Computed values

DFT (r2SCAN) run on boron monoarsenide (F-43m), triaxial tension, σ1 = σ2 = σ3 finished: triaxial modulus 3B (three times the bulk modulus) = 419 GPa